According to r2SCAN, AlIr2Co2Ti2Mg (space group P-4m2, #115) (remark: metallic, and in good metals electrons carry most of the heat) has a B/G of 2.07, a speed of longitudinal sound waves of 5.56 km s⁻¹, a shear sound velocity of 3.01 km s⁻¹, an average sound speed v_avg of 3.36 km s⁻¹, a Debye temperature θD of 418 K and a glass limit of κ_lat of 1.1 W/mK.
According to r2SCAN, AgSr2O2F (space group R-3m, #166) has a CBM effective mass of 0.80 m0.
According to r2SCAN, LiRh(SO4)2 (space group C2/m) has an average partial charge on lithium by Bader partitioning of 0.93 e, an average partial charge on rhodium by Bader partitioning of 1.55 e, an average partial charge on sulfur by Bader partitioning of 4.06 e and an average partial charge on oxygen by Bader partitioning of -1.33 e.
According to r2SCAN, FeCoIr2 (space group I4/mmm) has an absolute local spin moment on Fe including SOC of 3.10 μ_B and an absolute local spin moment on Co including SOC of 1.88 μ_B.
According to r2SCAN, AgHf4Si4 (space group C2/m, #12) has a ρλ product along the least favorable axis of 25.3 ×10⁻¹⁶ Ω m².
According to r2SCAN shifted to the HSE06 gap, K2Cr2GeS6 (space group C2/m) has a calculated absorption onset energy minus bandgap of 0.24 eV, a direct absorption edge (α = 10 μm⁻¹) of 2.74 eV, an absorption coefficient at 589 nm from direct transitions of 0.00 per μm and an ideal PCE at 0.5 μm absorber thickness (direct transitions only) of 12.3 %.
At the r2SCAN level, Sn2Hf2Sc2C (space group I4/mmm, #139) shows a spontaneous magnetization of 0.031 T and a spin polarization at EF of -6 %.
At the r2SCAN level, Y2RhIr4Ge3 (space group P-4m2) shows a ρλ product along the least favorable axis of 48.3 ×10⁻¹⁶ Ω m².
According to r2SCAN, SrSc2Se4O12 (space group P-1, #2) has a Bader volume averaged over Sr sites of 18.6 Å3, a Bader volume averaged over Sc sites of 8.4 Å3, a Bader volume averaged over Se sites of 15.5 Å3 and a Bader volume averaged over O sites of 15.9 Å3.
According to r2SCAN+U, Ni2SbO3 (space group P-1, #2) has a G of 43.9 GPa, a Young's modulus of 114 GPa, a ν of 0.30, a crystallographic density Dx of 5.77 g cm⁻³, a B of 80.5 GPa and a universal anisotropic index of 1.6.
At the r2SCAN level, V2NaSbO8 (space group C2/m, #12) shows a Bader volume averaged over Na sites of 8.8 Å3, a Bader volume averaged over V sites of 7.7 Å3, a Bader volume averaged over Sb sites of 8.7 Å3 and a Bader volume averaged over O sites of 16.8 Å3.
At the r2SCAN level, AlY7 (space group Fm-3m, #225) shows an ε′(633 nm) of -8.7 and an imaginary relative permittivity (2nk) at 633 nm of 12.
At the r2SCAN+rVV10 level, AcSbS (space group P4/nmm, #129) shows a magnitude of CQ(S) of 3.96 MHz and a highest zero-field quadrupole resonance frequency of the S nuclei of 1.98 MHz.
According to r2SCAN, In2Pd6Te (space group P-62m, #189) has an ε′(633 nm) of -9.2 and an imaginary relative permittivity (2nk) at 633 nm of 23.
According to HSE06, VNiRbO4 (space group R-3, #148) has a calculated smallest valence-to-conduction band separation at the same k-point of 4.17 eV.
According to r2SCAN+rVV10, CsTaI6 (space group C2/c) has an effective mass of holes in the a direction of 0.43 m0, a mh* (∥ b) of 1.9 m0 and an effective hole mass along the ab-plane normal of 18 m0.
At the r2SCAN+U level, NpPa2O6 (space group P-3m1, #164) shows an imaginary dielectric function ε2 (interband only) at 0.5 eV of 5.0, an imaginary dielectric function ε2 (interband only) at 0.75 eV of 4.5, an imaginary dielectric function ε2 (interband only) at 1 eV of 5.7, an imaginary dielectric function ε2 (interband only) at 1.25 eV of 3.3, an imaginary dielectric function ε2 (interband only) at 1.5 eV of 2.5 and an imaginary dielectric function ε2 (interband only) at 2 eV of 1.8.
According to r2SCAN, CuNi4Sb (space group C2/m, #12) has a DOS at EF of 0.63 per eV per atom.
According to r2SCAN, omeiite (OsAs2) has an average partial charge on osmium by Bader partitioning of -0.03 e and an average partial charge on arsenic by Bader partitioning of 0.02 e.
According to r2SCAN shifted to the HSE06 gap + SOC, CuBiBaSe3 (space group P2_1/m, #11) has a refractive index for 589 nm light polarised at an angle of 32° to the a-axis of 3.34, an index of refraction at 589 nm for light polarized 46° from the c-axis of 3.58 and a RI at 589 nm (along b) of 3.70.
According to r2SCAN, Zr3Ag3S8 (space group R-3m, #166) has an orbital-resolved DOS at EF for Ag 4d (eV⁻¹ per Ag atom) of 0.39, an orbital-resolved DOS at EF for Zr 4d (eV⁻¹ per Zr atom) of 0.13 and an orbital-resolved DOS at EF for S 3p (eV⁻¹ per S atom) of 0.42.
According to r2SCAN, Ga4Pd4Ca3 (space group I-43m, #217) has a lightness in the CIE L*a*b* color space of 78, a CIELAB red-green coordinate a* of 16, a b* (CIELAB color) of 5 and a C*ab of 17.
According to r2SCAN, Mg3PN (space group Pnma, #62) has a B/G of 1.27, a speed of longitudinal sound waves of 8.51 km s⁻¹, a shear sound velocity of 5.28 km s⁻¹, an average sound speed v_avg of 5.82 km s⁻¹, a Debye temperature θD of 712 K and a glass limit of κ_lat of 1.8 W/mK.
According to r2SCAN, Y2RhIr3P4 (space group P-4m2) has a lightness in the CIE L*a*b* color space of 72, a CIELAB red-green coordinate a* of 0.00, a b* (CIELAB color) of 3 and a C*ab of 3.
According to r2SCAN+rVV10, Bi2Sn2In3 (space group Immm, #71) has a R(450 nm) of 80 %, a R(550 nm) of 76 %, a R(633 nm) of 77 % and a R(650 nm) of 78 %.
According to r2SCAN, YbAuSi (space group Imm2) has an elastic stiffness C11 of 190 GPa, an elastic stiffness C12 of 55.1 GPa, an elastic stiffness C13 of 69.6 GPa, an elastic stiffness C22 of 123 GPa, an elastic stiffness C23 of 67.7 GPa and an elastic stiffness C33 of 171 GPa.
According to r2SCAN shifted to the HSE06 gap, Pt3MgO6 (space group Cmmm, #65) has a refractive index extrapolated to infinite wavelength of 2.96, a clamped-ion dielectric permittivity ε(∞) of 8.75, a n at 589 nm of 2.85, a static electronic birefringence of 0.475, a birefringence at 589 nm of 0.458 and a direct absorption edge (α = 1 μm⁻¹) of 1.52 eV.
At the r2SCAN+rVV10 level, C12H8N2O4S2 (space group C2/c, #15) shows an electron density-of-states effective mass of 13 m0, a CB effective density of states at room temperature of 1.2e+21 cm^-3, an energy separation to the next conduction band of 0.00 eV, an effective hole mass of 14 m0, a m*_DOS,h of 12 m0 and an effective valence band density of states (300 K) of 1e+21 cm^-3.
At the r2SCAN+rVV10 level, BiIn2AlSe6 (space group C2/c) shows a Bader volume averaged over Bi sites of 25.3 Å3, a Bader volume averaged over In sites of 19.9 Å3, a Bader volume averaged over Al sites of 6.9 Å3 and a Bader volume averaged over Se sites of 36.1 Å3.
At the r2SCAN+rVV10 level, SiC6N4H8F6 (space group Cmmm, #65) shows an effective electron mass in the b direction of 2.9 m0, an effective electron mass in the a direction of 3.5 m0 and an effective electron mass in the c direction of 14 m0.
At the r2SCAN level, Mo2YLaC3 (space group Cm, #8) shows a Bader volume averaged over La sites of 20.7 Å3, a Bader volume averaged over Y sites of 15.5 Å3, a Bader volume averaged over Mo sites of 16.3 Å3 and a Bader volume averaged over C sites of 14.2 Å3.
According to r2SCAN+rVV10 shifted to the HSE06 gap, GaSBr (space group Pca2_1, #29) has a refractive index extrapolated to infinite wavelength of 2.11, a clamped-ion dielectric permittivity ε(∞) of 4.47, a n at 589 nm of 2.19, a static electronic birefringence of 0.035, a birefringence at 589 nm of 0.043 and a Vd of 20.